Computed values

[isotropic Eliashberg theory in r2SCAN] Al2B3 (space group R-3m), spin-orbit: if heavy: isotropic Eliashberg T_c (r2SCAN, SOC-corrected where applicable) = 4.3 K
[Eliashberg theory (on r2SCAN's linear response, with PBEsol's spin-orbit correction)] Ge2Te3 (space group P-31m), spin-orbit: if heavy: isotropic Eliashberg T_c (r2SCAN, SOC-corrected where applicable) = 1.5 K, anisotropic Eliashberg T_c (r2SCAN, with any spin-orbit correction) = 1.7 K, EPC constant λ = 0.61, electron-phonon-coupling-weighted log-average phonon energy = 8.5 meV, γ (r2SCAN, with SOC correction if any) = 9.86 mJ/(mol K²), clean-limit London penetration depth (r2SCAN, with any spin-orbit correction) = 107 nm
[isotropic Eliashberg theory in r2SCAN] V4CAs3 (space group P63/mmc), spin-orbit: if heavy: isotropic Eliashberg T_c (r2SCAN, SOC-corrected where applicable) = 0.0 K
[Eliashberg theory (on r2SCAN's linear response, with PBEsol's spin-orbit correction)] PtSn4 (space group Ccce), spin-orbit: if heavy: isotropic Eliashberg T_c (r2SCAN, SOC-corrected where applicable) = 0.0 K, anisotropic Eliashberg T_c (r2SCAN, with any spin-orbit correction) = 0.0 K, electron-phonon coupling strength from r²SCAN with any correction for spin-orbit interaction = 0.34, Allen-Dynes logarithmic average frequency ω_ln (r2SCAN, any SOC correction included) = 10.0 meV, γ (r2SCAN, with SOC correction if any) = 4.11 mJ/(mol K²), twice the first moment of the Eliashberg function α²F(ω) = 49 meV²
[isotropic Eliashberg theory in r2SCAN] NiCu7 (space group Fm-3m): isotropic Eliashberg T_c (r2SCAN, SOC-corrected where applicable) = 0.0 K
[isotropic Eliashberg theory in r2SCAN] TiV2C3 (space group Immm), spin-orbit: if heavy: isotropic Eliashberg T_c (r2SCAN, SOC-corrected where applicable) = 9.0 K
[Eliashberg theory (on r2SCAN's linear response, with PBEsol's spin-orbit correction)] PaC (space group Fm-3m), spin-orbit: if heavy: isotropic Eliashberg T_c (r2SCAN, SOC-corrected where applicable) = 5.4 K, anisotropic Eliashberg T_c (r2SCAN, with any spin-orbit correction) = 7.2 K, EPC constant λ = 0.63, electron-phonon-coupling-weighted log-average phonon energy = 27.8 meV, γ (r2SCAN, with SOC correction if any) = 5.75 mJ/(mol K²), clean-limit London penetration depth (r2SCAN, with any spin-orbit correction) = 46 nm
[isotropic Eliashberg theory in r2SCAN] Co7NiSi16 (space group Fm-3m): isotropic Eliashberg T_c (r2SCAN, SOC-corrected where applicable) = 0.0 K
[isotropic Eliashberg theory in r2SCAN] alpha-titanium (space group P63/mmc): isotropic Eliashberg T_c (r2SCAN, SOC-corrected where applicable) = 2.1 K
[isotropic Eliashberg theory in r2SCAN] CaRh2P2 (space group I4/mmm), spin-orbit: if heavy: isotropic Eliashberg T_c (r2SCAN, SOC-corrected where applicable) = 3.2 K
[isotropic Eliashberg theory in r2SCAN] RbKBaCu (space group P-3m1), spin-orbit: if heavy: isotropic Eliashberg T_c (r2SCAN, SOC-corrected where applicable) = 0.0 K
[isotropic Eliashberg theory in r2SCAN] Cd4InO5 (space group I4/m), spin-orbit: if heavy: isotropic Eliashberg T_c (r2SCAN, SOC-corrected where applicable) = 0.0 K